1. gaseous SnMe(CF3)⁺, doublet, cation of: methyl(trifluoromethyl)tin: ωB97X-D3(BJ) minimum center–ligand bond length r(Sn–C) 2.131 Å, largest Sn–C separation between centre and ligand 2.271 Å, ∠C–Sn–C 112 deg
2. reaction intermediate of TiF4 + AlH(CH3)2 → TiHF3 + Al(CH3)2F (ligand exchange, gas phase), singlet, with both the old and the new bonds: ωB97X-D3(BJ) entropy minus the summed entropies of the isolated reactants, all at 1 bar and 298 K -161.9 J/(mol K), d(Ti–Al) of the additional bond between the reactants 2.88 Å, Mayer bond order (MBO) of the additional Ti–Al bond linking the reactants 0.21, Hirshfeld group charge Q of the atoms originating from the first reactant -0.10 e